Simulation summary

tetragonal Hf<sub>3</sub>Si<sub>2</sub> [P4/mbm], (1 0 0) surface, 17.4 Å slab by LDA (remark: doubtful: it includes the strain energy of another functional's geometry) => surface energy 2.66 J/m²
tetragonal NbVB [I4/mmm], (1 0 0) surface, 9.9 Å slab by r2SCAN+D3(BJ) => surface energy 3.93 J/m²
rhombohedral BaPdAg<sub>2</sub> [R-3m], (11-20) surface, 4.6 Å slab by PBEsol => surface energy 0.81 J/m²
orthorhombic Ag<sub>2</sub>HgSI<sub>2</sub> [Cmc2<sub>1</sub>], (1 0 0) surface, 13.6 Å slab by LDA (remark: doubtful: it includes the strain energy of another functional's geometry) => surface energy 0.21 J/m²
monoclinic Sc<sub>2</sub>RhGeSi [C2/m], (0 1 0) surface, 8.0 Å slab by HSE06 (remark: doubtful: it includes the strain energy of another functional's geometry) => surface energy 2.05 J/m²
tetragonal NiBi<sub>2</sub>O<sub>6</sub> [P4<sub>2</sub>/mnm], (0 0 1) surface, 19.5 Å slab by SOGGA (remark: doubtful: it includes the strain energy of another functional's geometry) => surface energy 1.10 J/m²
KLiMnCl6 [P312], (11-20) surface, 12.5 Å film by r2SCAN+rVV10 (remark: doubtful: it includes the strain energy of another functional's geometry) => surface energy 0.38 J/m²
orthorhombic MgZnSe<sub>2</sub> [Pmn2<sub>1</sub>], (1 0 0) surface, 10.2 Å slab by HSE06 => surface energy 0.42 J/m²
MgIr2Zn6 [R-3m], (11-20) surface, 3.6 Å film by HSE06 (remark: doubtful: it includes the strain energy of another functional's geometry) => surface energy 1.09 J/m²
orthorhombic RbSr<sub>2</sub>TaO<sub>5</sub> [Immm], (0 1 0) surface, 6.2 Å slab by r2SCAN+D3(BJ)-ATM => surface energy 1.07 J/m²
tetragonal CaPb [P4/mmm], (1 1 0) surface, 15.1 Å slab by HSE06 (remark: doubtful: it includes the strain energy of another functional's geometry) => surface energy 0.49 J/m²
tetragonal Mn<sub>5</sub>Fe<sub>2</sub>Ni<sub>3</sub> [P4/mmm], (1 1 0) surface, 8.0 Å slab by MEAM (force field) => surface energy 1.33 J/m²
tetragonal Ba<sub>2</sub>Bi [I4/mmm], (1 0 0) surface, 10.4 Å slab by PET-OMat-S (machine-learned potential) => surface energy 0.25 J/m²
Ni3Cu2Al5 [Cmmm], (100) surface, 8.1 Å film by SG4 (remark: doubtful: it includes the strain energy of another functional's geometry) => surface energy 1.64 J/m²
orthorhombic Ti<sub>5</sub>VGa<sub>6</sub> [Immm], (0 0 1) surface, 11.7 Å slab by r²SCAN => surface energy 1.51 J/m²
tetragonal GaBi<sub>2</sub> [I4/mmm], (1 1 0) surface, 13.2 Å slab by HSE06 (remark: doubtful: it includes the strain energy of another functional's geometry) => surface energy 0.30 J/m²
AuCu5Sn6 [P-31m], (11-20) surface, 7.2 Å film by PBEsol => surface energy 0.94 J/m²
ZrRh3Ge2 [P63/mmc], (10-10) surface, 11.0 Å film by LDA (remark: doubtful: it includes the strain energy of another functional's geometry) => surface energy 2.24 J/m²
monoclinic Cr<sub>2</sub>AgS<sub>4</sub> [C2/m], (0 0 1) surface, 5.3 Å slab by PET-OMat-S (machine-learned potential) => surface energy 0.53 J/m²
orthorhombic V<sub>2</sub>MoB<sub>4</sub> [Immm], (1 0 0) surface, 6.0 Å slab by HSE12s (remark: doubtful: it includes the strain energy of another functional's geometry) => surface energy 3.82 J/m²
orthorhombic Y<sub>6</sub>Rh<sub>5</sub>Cu [Cmmm], (0 1 0) surface, 14.3 Å slab by N12 (remark: doubtful: it includes the strain energy of another functional's geometry) => surface energy 1.41 J/m²
tetragonal Au<sub>2</sub>Ag<sub>2</sub>SnBi [I4mm], (1 0 0) surface, 8.3 Å slab by SG4 (remark: doubtful: it includes the strain energy of another functional's geometry) => surface energy 0.86 J/m²
rhombohedral LaFe [R-3m], (11-20) surface, 7.9 Å slab by PBEsol => surface energy 1.23 J/m²
orthorhombic ZrSnTe<sub>4</sub> [Imma], (1 1 0) surface, 11.2 Å slab by r2SCAN+SOC (remark: doubtful: it includes the strain energy of another functional's geometry) => surface energy 0.22 J/m²